Calculated properties

Compound	Symmetry	Case	Functional	Remark	Result
cubic Li2AuBi	F-43m	cell and coordinates from the r²SCAN meta-GGA	r2SCAN + Boltzmann transport with a constant relaxation time	this method missed its lab check on Hall coefficients for a constant mean free path; the lattice has imaginary phonons at 295 K in one or more functionals	initial slope dρ_H/dB of the ordinary Hall resistivity at 295 K (negative if electron-like) -8.99 ×10⁻¹⁰ m³/C
B20 cobalt monosilicide	P213	cell and coordinates from the r²SCAN meta-GGA	LAK + Boltzmann transport with a constant mean free path	the same calculation in r2SCAN missed its lab check; may not be converged	initial slope dρ_H/dB of the ordinary Hall resistivity at 295 K (negative if electron-like) -29.3 ×10⁻¹⁰ m³/C
hexagonal Zr5Al4	P63/mcm	cell and coordinates from the r²SCAN meta-GGA	PBEsol + Boltzmann transport with a constant relaxation time	the same calculation in r2SCAN missed its lab check on Hall coefficients for a constant mean free path; so anisotropic that a polycrystal's value can lie far from the mean	ordinary Hall effect (OHE) coefficient in a weak a-axis magnetic field at 295 K (negative for electrons) -0.808 ×10⁻¹⁰ m³/C; normal Hall coefficient at 295 K in a weak magnetic field parallel to c (negative for n-type conduction) 14.4 ×10⁻¹⁰ m³/C; directionally averaged low-field Hall coefficient R0 at T = 295 K 4.25 ×10⁻¹⁰ m³/C
KSn2	P63/mmc	r2SCAN structure	r2SCAN + Boltzmann transport with a constant relaxation time	this method missed its lab check on Hall coefficients for a constant mean free path	ordinary Hall effect (OHE) coefficient in a weak a-axis magnetic field at 295 K (negative for electrons) 0.182 ×10⁻¹⁰ m³/C; normal Hall coefficient at 295 K in a weak magnetic field parallel to c (negative for n-type conduction) -4.09 ×10⁻¹⁰ m³/C; directionally averaged low-field Hall coefficient R0 at T = 295 K -1.24 ×10⁻¹⁰ m³/C
orthorhombic Rh2Si	Pnma	r²SCAN meta-GGA geometry, axes labelled c, a, b from longest to shortest	LAK + Boltzmann transport with a constant mean free path	the same calculation in r2SCAN missed its lab check	ordinary Hall effect (OHE) coefficient in a weak a-axis magnetic field at 295 K (negative for electrons) 0.211 ×10⁻¹⁰ m³/C; ordinary RH (B ∥ b, B → 0, 295 K) -2.18 ×10⁻¹⁰ m³/C; normal Hall coefficient at 295 K in a weak magnetic field parallel to c (negative for n-type conduction) -3.31 ×10⁻¹⁰ m³/C; directionally averaged low-field Hall coefficient R0 at T = 295 K -1.76 ×10⁻¹⁰ m³/C
hexagonal IrSb	P63/mmc	cell and coordinates from the r²SCAN meta-GGA	HSE06 + Boltzmann transport with a constant mean free path	the same calculation in r2SCAN missed its lab check; the lattice has imaginary phonons at 295 K in one or more functionals; a component's sign depends on the scattering that is assumed	ordinary Hall effect (OHE) coefficient in a weak a-axis magnetic field at 295 K (negative for electrons) -0.212 ×10⁻¹⁰ m³/C; normal Hall coefficient at 295 K in a weak magnetic field parallel to c (negative for n-type conduction) 1.11 ×10⁻¹⁰ m³/C; directionally averaged low-field Hall coefficient R0 at T = 295 K 0.230 ×10⁻¹⁰ m³/C
tetragonal LaPt2Si2	P4/nmm	cell and coordinates from the r²SCAN meta-GGA	PBEsol + Boltzmann transport with a constant relaxation time	the same calculation in r2SCAN missed its lab check on Hall coefficients for a constant mean free path; the mean Hall coefficient's sign depends on the scattering that is assumed; so anisotropic that a polycrystal's value can lie far from the mean	ordinary Hall effect (OHE) coefficient in a weak a-axis magnetic field at 295 K (negative for electrons) 0.436 ×10⁻¹⁰ m³/C; normal Hall coefficient at 295 K in a weak magnetic field parallel to c (negative for n-type conduction) -0.438 ×10⁻¹⁰ m³/C; directionally averaged low-field Hall coefficient R0 at T = 295 K 0.145 ×10⁻¹⁰ m³/C
B2 ScZn	Pm-3m	cell and coordinates from the r²SCAN meta-GGA	HSE06 + Boltzmann transport with a constant relaxation time	the same calculation in r2SCAN missed its lab check on Hall coefficients for a constant mean free path; the mean Hall coefficient's sign depends on the scattering that is assumed	initial slope dρ_H/dB of the ordinary Hall resistivity at 295 K (negative if electron-like) 1.13 ×10⁻¹⁰ m³/C
Heusler YAu2In	Fm-3m	-	PBEsol + Boltzmann transport with electron-phonon scattering	the same calculation in r2SCAN missed its lab check on Hall coefficients for a constant mean free path; the phonons aren't converged	initial slope dρ_H/dB of the ordinary Hall resistivity at 295 K (negative if electron-like) 0.384 ×10⁻¹⁰ m³/C; lattice-scattering-limited Hall mobility at 295 K 2.0 cm²/Vs
tetragonal La3Nb2N6	I4/mmm	cell and coordinates from the r²SCAN meta-GGA	PBEsol + Boltzmann transport with a constant mean free path	the same calculation in r2SCAN missed its lab check; so anisotropic that a polycrystal's value can lie far from the mean	ordinary Hall effect (OHE) coefficient in a weak a-axis magnetic field at 295 K (negative for electrons) -21.5 ×10⁻¹⁰ m³/C; normal Hall coefficient at 295 K in a weak magnetic field parallel to c (negative for n-type conduction) -9.06 ×10⁻¹⁰ m³/C; directionally averaged low-field Hall coefficient R0 at T = 295 K -17.3 ×10⁻¹⁰ m³/C
α-NbPd3	-	cell and coordinates from the r²SCAN meta-GGA	r2SCAN + SOC + Boltzmann transport with a constant relaxation time	the same calculation in r2SCAN missed its lab check on Hall coefficients for a constant mean free path	ordinary Hall effect (OHE) coefficient in a weak a-axis magnetic field at 295 K (negative for electrons) 2.60 ×10⁻¹⁰ m³/C; normal Hall coefficient at 295 K in a weak magnetic field parallel to c (negative for n-type conduction) 4.36 ×10⁻¹⁰ m³/C; directionally averaged low-field Hall coefficient R0 at T = 295 K 3.19 ×10⁻¹⁰ m³/C
Zr3O	R-3c	r2SCAN structure	PBEsol + Boltzmann transport with a constant mean free path	the same calculation in r2SCAN missed its lab check; a component's sign depends on the scattering that is assumed; so anisotropic that a polycrystal's value can lie far from the mean	ordinary Hall effect (OHE) coefficient in a weak a-axis magnetic field at 295 K (negative for electrons) -8.76 ×10⁻¹⁰ m³/C; normal Hall coefficient at 295 K in a weak magnetic field parallel to c (negative for n-type conduction) -4.49 ×10⁻¹⁰ m³/C; directionally averaged low-field Hall coefficient R0 at T = 295 K -7.34 ×10⁻¹⁰ m³/C
monoclinic Nb2Se3	P21/m	r²SCAN meta-GGA geometry, axes labelled c, a, b from longest to shortest	r2SCAN + SOC + Boltzmann transport with a constant relaxation time	the same calculation in r2SCAN missed its lab check on Hall coefficients for a constant mean free path; a component's sign depends on the scattering that is assumed; so anisotropic that a polycrystal's value can lie far from the mean	directionally averaged low-field Hall coefficient R0 at T = 295 K 6.76 ×10⁻¹⁰ m³/C
orthorhombic W3CoB3	Cmcm	r2SCAN-relaxed structure, a < b < c	LAK + Boltzmann transport with a constant relaxation time	the same calculation in r2SCAN missed its lab check on Hall coefficients for a constant mean free path; the mean Hall coefficient's sign depends on the scattering that is assumed	ordinary Hall effect (OHE) coefficient in a weak a-axis magnetic field at 295 K (negative for electrons) 5.17 ×10⁻¹⁰ m³/C; ordinary RH (B ∥ b, B → 0, 295 K) 0.206 ×10⁻¹⁰ m³/C; normal Hall coefficient at 295 K in a weak magnetic field parallel to c (negative for n-type conduction) -7.31 ×10⁻¹⁰ m³/C; directionally averaged low-field Hall coefficient R0 at T = 295 K -0.648 ×10⁻¹⁰ m³/C
orthorhombic RbAu3Ga2	Pnma	relaxed using the r2SCAN functional, b the shortest axis and a the longest	r2SCAN + SOC + Boltzmann transport with a constant mean free path	the same calculation in r2SCAN missed its lab check; so anisotropic that a polycrystal's value can lie far from the mean	ordinary Hall effect (OHE) coefficient in a weak a-axis magnetic field at 295 K (negative for electrons) -8.39 ×10⁻¹⁰ m³/C; ordinary RH (B ∥ b, B → 0, 295 K) 26.4 ×10⁻¹⁰ m³/C; normal Hall coefficient at 295 K in a weak magnetic field parallel to c (negative for n-type conduction) 2.37 ×10⁻¹⁰ m³/C; directionally averaged low-field Hall coefficient R0 at T = 295 K 6.79 ×10⁻¹⁰ m³/C
tetragonal RuSn2	I4/mcm	cell and coordinates from the r²SCAN meta-GGA	r2SCAN + Boltzmann transport with a constant relaxation time	this method missed its lab check on Hall coefficients for a constant mean free path; a component's sign depends on the scattering that is assumed	ordinary Hall effect (OHE) coefficient in a weak a-axis magnetic field at 295 K (negative for electrons) 2.08 ×10⁻¹⁰ m³/C; normal Hall coefficient at 295 K in a weak magnetic field parallel to c (negative for n-type conduction) 0.791 ×10⁻¹⁰ m³/C; directionally averaged low-field Hall coefficient R0 at T = 295 K 1.65 ×10⁻¹⁰ m³/C
tetragonal diplatinum silicide	-	cell and coordinates from the r²SCAN meta-GGA	LAK + Boltzmann transport with a constant mean free path	the same calculation in r2SCAN missed its lab check; the mean Hall coefficient's sign depends on the scattering that is assumed; so anisotropic that a polycrystal's value can lie far from the mean	ordinary Hall effect (OHE) coefficient in a weak a-axis magnetic field at 295 K (negative for electrons) -0.305 ×10⁻¹⁰ m³/C; normal Hall coefficient at 295 K in a weak magnetic field parallel to c (negative for n-type conduction) 0.834 ×10⁻¹⁰ m³/C; directionally averaged low-field Hall coefficient R0 at T = 295 K 0.075 ×10⁻¹⁰ m³/C
YPdZn	Pnma	r2SCAN structure, axes b < a < c	HSE06 + Boltzmann transport with a constant relaxation time	the same calculation in r2SCAN missed its lab check on Hall coefficients for a constant mean free path; so anisotropic that a polycrystal's value can lie far from the mean	ordinary Hall effect (OHE) coefficient in a weak a-axis magnetic field at 295 K (negative for electrons) 2.07 ×10⁻¹⁰ m³/C; ordinary RH (B ∥ b, B → 0, 295 K) 4.80 ×10⁻¹⁰ m³/C; normal Hall coefficient at 295 K in a weak magnetic field parallel to c (negative for n-type conduction) 1.85 ×10⁻¹⁰ m³/C; directionally averaged low-field Hall coefficient R0 at T = 295 K 2.91 ×10⁻¹⁰ m³/C
orthorhombic YAu3	Pmmn	r2SCAN-relaxed structure, a < c < b	r2SCAN + Boltzmann transport with a constant mean free path	this method missed its lab check; the mean Hall coefficient's sign depends on the scattering that is assumed; the bands' parts of the mean Hall coefficient nearly cancel, so unequal scattering could change even its sign	ordinary Hall effect (OHE) coefficient in a weak a-axis magnetic field at 295 K (negative for electrons) -0.286 ×10⁻¹⁰ m³/C; ordinary RH (B ∥ b, B → 0, 295 K) 0.477 ×10⁻¹⁰ m³/C; normal Hall coefficient at 295 K in a weak magnetic field parallel to c (negative for n-type conduction) 3.67 ×10⁻¹⁰ m³/C; directionally averaged low-field Hall coefficient R0 at T = 295 K 1.29 ×10⁻¹⁰ m³/C
B2 LuAu	-	cell and coordinates from the r²SCAN meta-GGA	r2SCAN + Boltzmann transport with a constant relaxation time	this method missed its lab check on Hall coefficients for a constant mean free path	initial slope dρ_H/dB of the ordinary Hall resistivity at 295 K (negative if electron-like) 0.797 ×10⁻¹⁰ m³/C
orthorhombic YRhSi	Pnma	r²SCAN meta-GGA geometry, axes labelled c, a, b from longest to shortest	PBEsol + Boltzmann transport with a constant mean free path	the same calculation in r2SCAN missed its lab check	ordinary Hall effect (OHE) coefficient in a weak a-axis magnetic field at 295 K (negative for electrons) 2.39 ×10⁻¹⁰ m³/C; ordinary RH (B ∥ b, B → 0, 295 K) 2.06 ×10⁻¹⁰ m³/C; normal Hall coefficient at 295 K in a weak magnetic field parallel to c (negative for n-type conduction) -3.04 ×10⁻¹⁰ m³/C; directionally averaged low-field Hall coefficient R0 at T = 295 K 0.471 ×10⁻¹⁰ m³/C
orthorhombic LaRhIn2	Cmcm	r2SCAN-relaxed structure, a < c < b	r2SCAN + Boltzmann transport with a constant mean free path	this method missed its lab check; the bands' parts of the mean Hall coefficient nearly cancel, so unequal scattering could change even its sign	ordinary Hall effect (OHE) coefficient in a weak a-axis magnetic field at 295 K (negative for electrons) -2.86 ×10⁻¹⁰ m³/C; ordinary RH (B ∥ b, B → 0, 295 K) 4.93 ×10⁻¹⁰ m³/C; normal Hall coefficient at 295 K in a weak magnetic field parallel to c (negative for n-type conduction) 1.80 ×10⁻¹⁰ m³/C; directionally averaged low-field Hall coefficient R0 at T = 295 K 1.29 ×10⁻¹⁰ m³/C
cubic Au2HfAl	Fm-3m	cell and coordinates from the r²SCAN meta-GGA	HSE06 + Boltzmann transport with a constant mean free path	the same calculation in r2SCAN missed its lab check; the lattice has imaginary phonons at 295 K in one or more functionals	initial slope dρ_H/dB of the ordinary Hall resistivity at 295 K (negative if electron-like) -4.12 ×10⁻¹⁰ m³/C
orthorhombic RhBi3	Pnma	r²SCAN meta-GGA geometry, axes labelled c, a, b from longest to shortest	PBEsol + Boltzmann transport with a constant relaxation time	the same calculation in r2SCAN missed its lab check on Hall coefficients for a constant mean free path; without dispersion, so weakly bound layers or chains may lie too far apart; the mean Hall coefficient's sign depends on the scattering that is assumed; so anisotropic that a polycrystal's value can lie far from the mean	ordinary Hall effect (OHE) coefficient in a weak a-axis magnetic field at 295 K (negative for electrons) -1.91 ×10⁻¹⁰ m³/C; ordinary RH (B ∥ b, B → 0, 295 K) 0.775 ×10⁻¹⁰ m³/C; normal Hall coefficient at 295 K in a weak magnetic field parallel to c (negative for n-type conduction) 1.96 ×10⁻¹⁰ m³/C; directionally averaged low-field Hall coefficient R0 at T = 295 K 0.275 ×10⁻¹⁰ m³/C
hexagonal LuNi2Al3	P6/mmm	cell and coordinates from the r²SCAN meta-GGA	HSE06 + Boltzmann transport with a constant relaxation time	the same calculation in r2SCAN missed its lab check on Hall coefficients for a constant mean free path; the mean Hall coefficient's sign depends on the scattering that is assumed	ordinary Hall effect (OHE) coefficient in a weak a-axis magnetic field at 295 K (negative for electrons) 3.21 ×10⁻¹⁰ m³/C; normal Hall coefficient at 295 K in a weak magnetic field parallel to c (negative for n-type conduction) -4.07 ×10⁻¹⁰ m³/C; directionally averaged low-field Hall coefficient R0 at T = 295 K 0.787 ×10⁻¹⁰ m³/C
gamma-Nb4N3	I4/mmm	r2SCAN structure	r2SCAN + Boltzmann transport with a constant mean free path	this method missed its lab check; a component's sign depends on the scattering that is assumed; the bands' parts of the mean Hall coefficient nearly cancel, so unequal scattering could change even its sign	ordinary Hall effect (OHE) coefficient in a weak a-axis magnetic field at 295 K (negative for electrons) 0.527 ×10⁻¹⁰ m³/C; normal Hall coefficient at 295 K in a weak magnetic field parallel to c (negative for n-type conduction) -0.121 ×10⁻¹⁰ m³/C; directionally averaged low-field Hall coefficient R0 at T = 295 K 0.311 ×10⁻¹⁰ m³/C
SrGaGe	P63/mmc	r2SCAN structure	r2SCAN + SOC + Boltzmann transport with a constant mean free path	the same calculation in r2SCAN missed its lab check; the mean Hall coefficient's sign depends on the scattering that is assumed	ordinary Hall effect (OHE) coefficient in a weak a-axis magnetic field at 295 K (negative for electrons) -1.62 ×10⁻¹⁰ m³/C; normal Hall coefficient at 295 K in a weak magnetic field parallel to c (negative for n-type conduction) 4.54 ×10⁻¹⁰ m³/C; directionally averaged low-field Hall coefficient R0 at T = 295 K 0.430 ×10⁻¹⁰ m³/C
damiaoite (PtIn2)	-	cell and coordinates from the r²SCAN meta-GGA	LAK + Boltzmann transport with a constant relaxation time	the same calculation in r2SCAN missed its lab check on Hall coefficients for a constant mean free path	initial slope dρ_H/dB of the ordinary Hall resistivity at 295 K (negative if electron-like) 1.37 ×10⁻¹⁰ m³/C
cubic ScRu3C	Pm-3m	cell and coordinates from the r²SCAN meta-GGA	r2SCAN + SOC + Boltzmann transport with a constant mean free path	the same calculation in r2SCAN missed its lab check	initial slope dρ_H/dB of the ordinary Hall resistivity at 295 K (negative if electron-like) 2.06 ×10⁻¹⁰ m³/C
YNiAl2	Cmcm	r2SCAN structure, axes a < c < b	LAK + Boltzmann transport with a constant mean free path	the same calculation in r2SCAN missed its lab check; a component's sign depends on the scattering that is assumed; so anisotropic that a polycrystal's value can lie far from the mean	ordinary Hall effect (OHE) coefficient in a weak a-axis magnetic field at 295 K (negative for electrons) -0.726 ×10⁻¹⁰ m³/C; ordinary RH (B ∥ b, B → 0, 295 K) 4.84 ×10⁻¹⁰ m³/C; normal Hall coefficient at 295 K in a weak magnetic field parallel to c (negative for n-type conduction) 3.02 ×10⁻¹⁰ m³/C; directionally averaged low-field Hall coefficient R0 at T = 295 K 2.38 ×10⁻¹⁰ m³/C
hexagonal vanadium diboride	-	cell and coordinates from the r²SCAN meta-GGA	r2SCAN + Boltzmann transport with a constant mean free path	this method missed its lab check; the bands' parts of the mean Hall coefficient nearly cancel, so unequal scattering could change even its sign	ordinary Hall effect (OHE) coefficient in a weak a-axis magnetic field at 295 K (negative for electrons) -0.215 ×10⁻¹⁰ m³/C; normal Hall coefficient at 295 K in a weak magnetic field parallel to c (negative for n-type conduction) -0.190 ×10⁻¹⁰ m³/C; directionally averaged low-field Hall coefficient R0 at T = 295 K -0.207 ×10⁻¹⁰ m³/C
tetragonal La2Ni2In	P4/mbm	cell and coordinates from the r²SCAN meta-GGA	LAK + Boltzmann transport with a constant mean free path	the same calculation in r2SCAN missed its lab check; the mean Hall coefficient's sign depends on the scattering that is assumed	ordinary Hall effect (OHE) coefficient in a weak a-axis magnetic field at 295 K (negative for electrons) 2.51 ×10⁻¹⁰ m³/C; normal Hall coefficient at 295 K in a weak magnetic field parallel to c (negative for n-type conduction) 1.70 ×10⁻¹⁰ m³/C; directionally averaged low-field Hall coefficient R0 at T = 295 K 2.24 ×10⁻¹⁰ m³/C